DFT results

Task: estimate the DFT-PBE result for CaCu5-type Co5La ((0001) biaxial strain, ε = +2%).
Answer: strain along the (0001) plane normal -2.075 %

Task: estimate the TPSS result for CrMn3O6 (R3).
Answer: calculated E_gap 0.00 eV

Task: estimate the revPBE+D3(BJ) result for a 2D slab of GeC (uniaxially strained by +1.6% along a shortest lattice vector).
Answer: calculated E_gap 2.13 eV

Q: What does MACE-MPA-0 (machine-learned potential) give for Pb2HfTiO6 (P4mm) (-0.75% biaxial strain in the (100) plane)?
A: The volume per atom is 13.8 Å3/atom.

Task: estimate the PW91 result for hcp Mo (remark: doubtful).
Answer: average vF 4.977 10⁵ m/s

Q: What does DFT-r2SCAN give for AuNi4In3 (P-6m2) (at 5 GPa)?
A: The calculated E_gap is 0.00 eV.

Q: What does DFT-PBE give for Zr2SSeTe2 (P3m1) (remark: doubtful: it includes the strain energy of another functional's geometry)?
A: The formation energy per atom is -1.16 eV per atom.

Task: estimate the r2SCAN+rVV10 result for RuSi2 (No. 225).
Answer: minimum optical phonon frequency ω_min at the Γ point (imaginary modes negative) 268.0 cm⁻¹

Q: What does SevenNet-l3i5+D3(BJ) (machine-learned potential) give for Ga3InSe4 (No. 156) ((0001) biaxial strain, ε = -0.5%)?
A: The strain energy Es is 0.411 meV per atom and the half-trace of the in-plane stress tensor (compression negative) is -0.517 GPa.

Task: estimate the GFN1-xTB (tight binding) result for a 2D slab of Mo2SSe3 (isotropic in-plane strain of -0.75%) (remark: doubtful).
Answer: hole effective mass (harmonic mean over directions) 2.337 mₑ

Q: What does DFT-PBE give for NiFeRu2 (No. 12) ((001) biaxial strain, ε = +1.2%)?
A: The average DOS within approximately ±0.2 eV of the Fermi level is 1.178 states/eV per atom, the average vF is 3.489 10⁵ m/s, the spin polarisation of the electronic states near the Fermi level is -6.48 % and the largest on-site spin moment is 2.178 Bohr magnetons.

Q: What does RPBE give for WP (No. 186) (remark: doubtful)?
A: The average vF is 4.265 10⁵ m/s.

Task: estimate the AM05 result for ZrTi4Nb3N8 (R3m) (at 10 GPa).
Answer: calculated E_gap 0.00 eV

Q: What does EAM (force field) give for Cu2NiPt (No. 160)?
A: The bulk modulus B0 is 142 GPa.

Task: estimate the rev-vdW-DF2 result for NbWAsP3 (Cm) (+2.4% biaxial strain in the (001) plane, other dimensions held).
Answer: average DOS within approximately ±0.2 eV of the Fermi level 0.479 states/eV per atom, strain energy Es 19.83 meV per atom and half-trace of the in-plane stress tensor (compression negative) 7.500 GPa

Q: What does SevenNet-0 (machine-learned potential) give for AlLiF4 (No. 166)?
A: The minimum optical phonon frequency ω_min at the Γ point (imaginary modes negative) is -162.9 cm⁻¹.